compound & system & method & remark & net Pt growth per cycle (100 °C) [atoms/nm²] & net Si growth per cycle (100 °C) [atoms/nm²] & net Pt growth per cycle (200 °C) [atoms/nm²] & net Si growth per cycle (200 °C) [atoms/nm²] \\
\hline
thermal ALD of PtSi on Si-terminated PtSi(011) (axes b < a < c) from PtCl2(CO)2, then SiH2Cl2 & doses: 10 Pa for 2 s then 100 Pa for 10 s, with 5 s purges & a mean-field microkinetic model on r2SCAN+rVV10//rev-vdW-DF2 (worse than guessing on published processes) & this model missed its lab check; growth from the precursor alone may be false; the model has no sink for the precursor's carbon, so any that stays limits growth; some by-products' volatility is assumed; saturation is unsure, as dense layers rebuild the surface; no growth of PtSi, with solid C favoured; that may be false, as this functional puts deposition too far uphill & 0.00 & 0.00 & 0.00 & 0.00 \\